crystal  space group  theory  cell volume per atom [Å³ per atom]
Tl2BeSiTe4  No. 121  r²SCAN+rVV10  29.2